First-principles data

1. Lu2RhNi3 (R-3m): DFT-r2SCAN density of states within about 0.2 eV of the Fermi level 0.873 states/eV per atom
2. HfN4TaTi2 (#25): PET-MAD-S 1.6 (machine-learned potential) shear modulus (Hill average) 193.4 GPa, Young's modulus (Hill average) 456.7 GPa, Poisson's ratio (Hill average) 0.180, longitudinal speed of sound in a polycrystal 6.921 km/s, transverse speed of sound in a polycrystal 4.322 km/s, elastic Debye temperature 652.7 K
3. MgO4SnZn (#74): DFT-r2SCAN lattice constant a 6.007 Å, lattice constant b 6.220 Å, lattice constant c 8.586 Å, density 5.639 g/cm³, mean distance to the nearest neighbour 2.015 Å
4. CuGa3Sb2Te2 (#115): PET-MAD-S 1.6 (machine-learned potential) lowest optical phonon at the zone centre (negative if imaginary) 50.81 cm⁻¹, mean lattice thermal conductivity at 300 K 16.77 W/(m K), lattice thermal conductivity across the c axis at 300 K 17.88 W/(m K), lattice thermal conductivity along the c axis at 300 K 14.56 W/(m K), mean lattice thermal conductivity at 300 K with a single isotope of each element 17.16 W/(m K)